When platinum nickel oxide (PtNi₃O₆) (R3) ((0001) in-plane biaxial strain of +2%) is calculated with AM05 (remark: doubtful: the gap is so narrow that the bands may be crossed or inverted), the computed band gap is 0.1 eV.

We ran DFT (PBEsol) on MgAgZn₂ intermetallic (Cmmm) and found that its computed band gap is 0.0 eV.